Computed values

## CrCs<sub>2</sub>F<sub>10</sub>H<sub>4</sub> [P2<sub>1</sub>/c], (001) surface plane, half a layer of F termination above H, half a layer of F and Cs
r2SCAN+U results
surface energy per unit area: 0.2 J m⁻²

## ScAgInSn [Pmmm], (010) surface, ending in half a plane of AgSn over ScIn
DFT-r2SCAN results
surface energy per unit area: 1.1 J m⁻²